DFT results

crystal & case & method & remark & result \\
\hline
otherwise clean, 2×1-reconstructed (001) face of silicon with rebonded steps of type SB & reaction Br* + H* → HBr(g) (recombinative desorption) at the two atoms of the upper terrace's last dimer (Si-Br and Si-H), lateral cell area of 4.73 nm² & HSE06-D3(BJ)//r2SCAN+rVV10 & r2SCAN+rVV10 missed its lab check on barriers; a lower path may exist; no saddle was found; other bonds change too; the steps were kept buckled, though a level form with spins is lower in some methods & forward reaction barrier, E$_a$,fwd 2.89 eV \\
TMS-functionalized amorphous SiO$_2$ with 2.1 O-TMS groups/nm² and 2.1 OH groups/nm² & etch step (*O)3Si(OH) + HF(g) + H2O(g) → (*O)2SiF(OH) + *OH + H2O(g) (HF breaking the Si-O back bond, with H2O as the proton's relay), at the Si atom initially coordinated to four O atoms at 1.60, 1.61, 1.62 and 1.65 Å, breaking the 1.61 Å bond, 1.45 nm² supercell & r2SCAN+rVV10 & this method missed its lab check on barriers; a higher saddle may lie on the way; a lower path may exist; one patch of a glass that a learned potential made; one site of one small amorphous model & energy barrier from the adsorbed reactants to the transition state 1.48 eV; ΔE$_{TS}$ vs. isolated reactants 0.27 eV \\
Ge(100)-(2×1):H,SH in which every dimer carries one SH and one H and every SH sits on the same side of the row & etch step (*Ge)2(*GeH)Ge(SH) + H2O(g) → (*Ge)2Ge(OH)(SH) + *GeH2 (H2O breaking the Ge-Ge dimer bond), site Ge, bonds at the start: S 2.26 Å, Ge 2.45 Å, Ge 2.46 Å, Ge 2.50 Å, 1.28 nm² cell & RPBE//r2SCAN+rVV10 & r2SCAN+rVV10 missed its lab check on barriers & intrinsic activation energy (relative to the adsorbed reactant) 1.48 eV; ΔE$_{TS}$ (relative to the separated reactants) 1.41 eV; activation energy of the reverse reaction 0.74 eV \\